Simulation summary

formula, symmetry, case, method, remark, result
cleavage of the Nb–O bond by aqueous HF₂⁻ in the NbO(OH)₂-ONbO(OH)₂ cluster model of Nb₂O₅, -, "3 further explicit waters, etchant at 1 mol/L, a path on which the metal first binds the new group", LC-ωPBE-D3(BJ)/SMD//B3LYP-D4, "this method missed its lab check; the change with temperature is unreliable; rough, as its top isn't a saddle; the metal has fewer neighbors than in many solids, so may react far more easily than its film; the metal may hold too few waters; ωB97M-V's barriers on metals are below measured ones; forms with a further bridge, which can be much lower, were left out", lg(k/s⁻¹) per bond from Eyring theory at 80 °C and c(etchant) = 1 mol/L 5.6
amorphous ternary oxide containing indium and gallium in a mole ratio of 1 to 5, -, "O atom (bonded to 1 In and 2 Ga; 3.72 Å from the defect) at an O vacancy with one H 3.0 Å away (charge -1; as H on metal; the missing O was bonded to 3 Ga; the metals nearest to the vacant site are Ga at 1.4 Å, Ga at 1.7 Å, Ga at 2.2 Å, Ga at 3.5 Å and Ga at 3.5 Å)", LAK on r2SCAN geometries, "such values missed their lab check; a learned potential made the glass; metals trap two of the electrons, and in HSE06 such forms are almost never as stable as charge +1; includes a lasting rearrangement of the glass", ¹⁷O quadrupolar coupling constant C_Q 3.82 MHz
HCOOH adsorbed on Mo(110) precovered with 1.1 PhMe per nm², -, 1.75 nm² cell, RPBE//rev-vdW-DF2, the same calculation in rev-vdW-DF2 missed its lab check on clean surfaces, adsorption energy ΔE_ads (exothermic negative) -0.62 eV
Al/Mo co-doped orthorhombic Pbcn HfO₂ with 12.5% Al and 6.25% Mo on the cation sites, -, "stress-free, one quasi-random Hf26Al4Mo2O64 cell", r2SCAN+rVV10, not checked against measurements, ΔE relative to the polar Pca2_1 phase -18.3 meV per formula unit
HI adsorbate on Ru(0001) predosed with 2.9 tmm per square nanometre, -, "1.02 nm² cell, tmm: trimethylenemethane", optB88-vdW//rev-vdW-DF2, the same calculation in rev-vdW-DF2 missed its lab check on clean surfaces, adsorption energy ΔE_ads (exothermic negative) -0.25 eV
amorphous Al₂O₃ with no adsorbates or capping groups, -, "etch step *AlBr + HBr(g) → *AlBr-Br + H (on 1 Br) (HBr splitting its H-Br bond; once the site has reacted with 1 HBr), at a site with one Al that starts bonded to O at 1.71, O at 1.79, O at 1.82 and Br at 2.27 Å, 1.11 nm² cell", RPBE//r2SCAN+rVV10, not checked against measurements; one patch of a glass that a learned potential made, adsorption energy of the pre-reaction complex (negative if exothermic) -0.17 eV
C, Fd-3m, "B on C's site next to O on C's site, in its lowest form at each charge", DD-r2SCAN, -, "charge-state transition level (+/0) referenced to the VBM 1.31 eV; pressure dependence of the (+1/0) level above EV, d(ET − EV)/dP 6 meV/GPa; pressure coefficient of the (+1/0) transition level relative to the conduction band, as depth below the CBM -1 meV/GPa"
InGaZnO₄ with an amorphous structure, -, "O atom (bonded to 2 In and 1 Zn; to 3 In and 1 Zn without the defect; 3.85 Å from the defect) at an O vacancy with one H 4.0 Å away (charge -1; as H on metal; the missing O was bonded to 1 In, 1 Ga and 1 Zn; the metals nearest to the vacant site are Ga at 1.4 Å, In at 1.7 Å, Zn at 2.2 Å, Zn at 3.3 Å and In at 3.5 Å)", HSE06 on r2SCAN geometries, "such values missed their lab check; a learned potential made the glass; metals trap two of the electrons, and in HSE06 such forms are almost never as stable as charge +1", ¹⁷O quadrupolar coupling constant C_Q 4.31 MHz
reaction Mo((CH3)3CN)2(N(CH3)2)* → Mo((CH3)3CN)(N(CH3)2)* + (CH3)3CN* on Mo/Si-terminated tetragonal MoSi2(110), -, -, harmonic transition-state theory on rev-vdW-DF2, this method missed its lab check on barriers; the saddle has no imaginary mode on a rigid slab, "log10 of the forward rate constant in s⁻¹ at 200 °C 5.4; log10 of the forward rate constant in s⁻¹ at 300 °C 6.7; log10 of the forward rate constant in s⁻¹ at 400 °C 7.6; log₁₀(k_−1/s⁻¹), reverse step, per site with θ = 1 for each reacting adsorbate, T = 300 °C -1.9"
a-In–Ga–Zn–O with cation ratio In:Ga:Zn = 2:3:1, -, "In atom (neighbours O at 2.02, 2.04, 2.07, 2.18 and 2.40 Å; nearest metal Ga at 2.90 Å; 2.54 Å from the defect) at an O vacancy (charge +2; the missing O was bonded to 1 In and 2 Ga; nearest metals Ga at 2.4 Å, In at 2.5 Å, Ga at 3.4 Å, In at 3.4 Å and Ga at 3.4 Å)", r2SCAN ΔSCF, "not checked against measurements; a learned potential made the glass; includes a lasting rearrangement of the glass; without the cell's charged background, about 0.2 eV higher per unit of positive charge", ΔBE(In 3d) relative to the In mean in the defect-free film 0.33 eV
organosilicate glass (SiCOH) with one methyl group to three Si (modelled as Si30C10O55H30), -, "reaction Si-CH3 + HBr → Si-Br + CH4 of one molecule with one Si-CH3 bond, at the bond with the lowest transition state found", r2SCAN+rVV10, "barely checked against measurements; the glass is a bond-switching model; probably about 0.2 eV too low, to judge by coupled cluster on molecules", Ea (from the molecule's lowest state next to the bond) 1.71 eV
bare Co(0001), -, "Al atom (bonded to 3 Cl, and to Co of the surface) of intact adsorbed AlCl3, coverage 1.19 per nm²", r2SCAN ΔSCF on r2SCAN+rVV10 geometries, "not checked against measurements; at best metastable, as a reacted form is lower", "XPS chemical shift of Al 2p3/2 vs. Al bonded to 3 Cl in AlCl₃(g) (adsorbate-free surface work function added) -3.81 eV; initial-state Al 2p3/2 binding energy shift (vs. Al bound to 3 Cl in gaseous AlCl₃, work function of the adsorbate-free surface added) -0.77 eV; final-state (FS) term of the Al 2p3/2 CLS (ref. Al bound to 3 Cl in AlCl₃ gas, adsorbate-free surface WF added) -3.04 eV"
the reaction POF3* → PF2O* + F* on Rh(100), -, -, harmonic transition-state theory on r2SCAN+rVV10//rev-vdW-DF2, the same calculation in rev-vdW-DF2 missed its lab check on barriers, "log10 of the forward rate constant in s⁻¹ at 200 °C 11.1; log10 of the forward rate constant in s⁻¹ at 300 °C 11.5; log10 of the forward rate constant in s⁻¹ at 400 °C 11.7; log₁₀(k_−1/s⁻¹), reverse step, per site with θ = 1 for each reacting adsorbate, T = 300 °C 3.2; log10 of the probability of reaction per surface impingement from the gas at 300 °C 0.0"
amorphous ternary oxide containing gallium and zinc in a mole ratio of 5 to 1, -, "O atom (of a hydroxyl; neighbours Ga at 2.08 Å (which has 6 O), Zn at 2.08 Å (3 O), Ga at 2.18 Å (5 O); H at 0.997 Å; 1.0 Å from the defect) at interstitial H (charge -1; as a hydroxyl; nearest metals Zn at 2.2 Å, Ga at 2.6 Å, Ga at 2.7 Å, Ga at 2.8 Å and Ga at 2.9 Å)", HSE06 on r2SCAN geometries, such values missed their lab check; a learned potential made the glass; metals trap two of the electrons; includes a lasting rearrangement of the glass, ¹⁷O quadrupolar coupling constant C_Q -4.39 MHz; EFG asymmetry parameter η 0.35
rutile GeO2, P42/mnm, "Cu migration by the interstitial mechanism, path: the lowest for long-range travel along one line, charge +1", r²SCAN, not checked against measurements, E_mig 0.10 eV
zinc-blende ZnS, "F4̄3m, #216", Ta_{Zn}, r2SCAN with HSE06 band edges, such peaks were too low in GaN, emission maximum assuming radiative electron capture by a center of charge +2 1.80 eV
β-Si₃N₄(0001) surface terminated with 6.0 NH₂ and 6.0 NH per nm², -, "band of the antisymmetric N-H stretch of hydrogen-bonded NH2 bonded to Hf and Si (one mode per cell) at the reacting site after the step N-H* + HfCl4 → N-HfCl3* + HCl, 1.5 nm² cell", GGA-PBEsol, the product may have lower forms, mean length of the bonds involved in the stretch 1.034 angstrom
zinc-blende gallium phosphide, "F4̄3m, #216", "Mn_{Ga}, net spin 4 μB at charge 0 and 5 μB at charge -1", r²SCAN, -, "generalized coordinate change ΔQ, charge states 0/-1 1.28 amu^½ Å; maximum ionic displacement between the 0 and -1 charge states 0.05 angstrom"
gas-phase dissociation Pd(OH)(dmap)⁺ → Pd(OH)⁺ + dmap, -, dmap: 1-dimethylamino-2-propoxo, ωB97M-V//ωB97X-D3(BJ), not checked against measurements; the double hybrid and the other functionals disagree; the ion is at best metastable, dissociation energy at 0 K 4.29 eV
CH₃NHC on the mixed cobalt/silicon-terminated CoSi₂ (110) surface, -, -, rev-vdW-DF2, this method missed its lab check, "formation energy referenced to gas-phase CH₄, NH₃ and H₂ 2.16 eV"
an extra Ge atom in porous organosilicate glass (SiCOH) with two methyl groups to three Si, -, "charge +1, Fermi level at mid-gap, mean over cells' lowest sites", PBEsol on r2SCAN geometries, not checked against measurements; the glass is a bond-switching model, solution energy relative to bulk Ge 3.17 eV; incorporation energy relative to an isolated Ge atom -0.98 eV
amorphous ternary oxide containing indium and gallium in a mole ratio of 1 to 2, -, "In atom (bonded to 6 O; 3.96 Å from the defect) at interstitial H (charge -1; as H on metal; nearest metals Ga at 1.7 Å, In at 1.9 Å, Ga at 3.0 Å, Ga at 3.3 Å and In at 3.3 Å)", LAK on r2SCAN geometries, "such values missed their lab check, which had only other elements; a learned potential made the glass; usually not the lowest form at this charge", ¹¹⁵In NMR quadrupolar coupling parameter C_Q -182 MHz
ordered Mg₀.₇₅Cd₀.₂₅Te, "P4̄3m, #215", "Pt_{Cd}, an ordered alloy", G0W0@r2SCAN + r2SCAN+rVV10 relaxation energies, "spin-orbit coupling matters here, and is left out; less sure for a partly filled d or f shell; the host's gap may be too narrow; not converged with the cell's size; not checked against measurements", charge-state transition level (-/2-) referenced to the VBM 2.69 eV
bare Ir(111), -, "band of the bend of IrH bonded to 9 Ir (the lower in wavenumber of 2 such; one mode per cell) at the reacting site after the step H2O → OH* + H* (H2O dissociates at a bond to H), 1.0 nm² cell", rev-vdW-DF2, such values missed their lab check in r2SCAN+rVV10; the product may have lower forms, ν̃_harm 381 cm^-1
sinoite (disilicon dinitride oxide), -, "F_{O}, net spin 1 μB at charge 0 and 0 μB at charge -1, in a metastable form at charge -1", DD-r2SCAN, one charge is never the lowest (negative U), "generalized coordinate change ΔQ, charge states 0/-1 2.53 amu^½ Å; maximum ionic displacement between the 0 and -1 charge states 0.40 angstrom"
"aqueous conversion of [Ca(C6H6O7)(H2O)5] (dodecahedral, singlet, ligand bound by 1 alcohol OH and 2 carboxyl O, protonated at carboxyl O and coordinated alcohol O) to [Ca(C6H6O7)(H2O)6] (capped trigonal prismatic, singlet, ligand bound by 1 carboxyl O, protonated at alcohol O and carboxyl O)", -, "balanced by liquid water; ligand, in any protonation state: citrate", ωB97M-V/SMD//B3LYP-D4 with no outer waters, not checked against measurements, "standard Gibbs energy change (ΔG°, 25 °C) 17.0 kJ mol⁻¹"
gaseous IrH(CH3)Cl3, -, -, ωB97M-V//ωB97X-D3(BJ), "a species has a lower, rearranged form; strong spin-orbit coupling is left out", E(triplet) − E(singlet) 20.9 kJ mol⁻¹
2H-molybdenum disulfide, "P6₃/mmc, #194", "(Ta_{Mo}–Hᵢ) defect complex, 2H polytype, at the measured lattice, charge 0, C2v symmetry", HSE, -, average distance between the defect H atom and 2 neighboring Mo atoms 1.829 angstrom
gas-phase reaction Ta(NH₂)₂Cl₃ + NH₃ → Ta(NH₂)₃Cl₂ + HCl, -, -, CCSD(T)//ωB97X-D3(BJ), the same calculation in ωB97M-V missed its lab check on transition metals' reaction enthalpies, enthalpy change of the reaction at 298 K 53.6 kJ mol⁻¹
a-In–Ga–Zn–O with cation ratio In:Ga:Zn = 1:3:2, -, "Ga atom (bonded to 4 O; 3.96 Å from the defect) at interstitial H (charge +1; as a hydroxyl; nearest metals Zn at 2.3 Å, Ga at 2.3 Å, Zn at 2.8 Å, Ga at 2.9 Å and Ga at 3.0 Å)", r²SCAN, such values missed their lab check; a learned potential made the glass; includes a lasting rearrangement of the glass, ⁷¹Ga quadrupolar coupling constant C_Q 11.9 MHz; EFG asymmetry parameter η 0.67
"P42/nmc HfO₂ containing 3.12 cation% Sr, compensating O vacancies on 1.56% and further uncompensated O vacancies on 1.56% of the O sites", -, "stress-free, one quasi-random Hf31SrO62 cell", r2SCAN+rVV10, "the tetragonal cell is distorted, and is tetragonal only on average", effective coordination number of Sr 7.6; average bond length of Sr 2.518 angstrom; effective coordination number of Hf 6.6; average bond length of Hf 2.134 angstrom; effective coordination number of O 3.4; average bond length of O 2.137 angstrom
the gas-phase ligand exchange TaH(CH3O)4 + AlH3 → TaH2(CH3O)3 + AlH2(CH3O), -, -, ωB97M-V//ωB97X-D3(BJ), not checked against measurements, enthalpy change of the reaction at 298 K 10.9 kJ mol⁻¹; molar Gibbs energy change on reaction at 100 °C and a pressure of 1 bar -2.1 kJ mol⁻¹; molar Gibbs energy change on reaction at 200 °C and a pressure of 1 bar -6.1 kJ mol⁻¹; molar Gibbs energy change on reaction at 300 °C and a pressure of 1 bar -10.1 kJ mol⁻¹; molar Gibbs energy change on reaction at 400 °C and a pressure of 1 bar -14.2 kJ mol⁻¹